When the (110) surface of LiRe2Al [F-43m] is calculated with r²SCAN, the work function Φ is 4.3 eV. We ran r²SCAN on Ge4Ti5(021) surface [Pnma, #62] and found that its work function Φ is 4.1 eV.